First-principles data

compound	symmetry	theory	formation energy [eV/atom]
YNbSi	P4/nmm	DFT (r2SCAN)	-0.70
CdHgZnS$_{3}$	C2	DFT (r2SCAN)	-0.54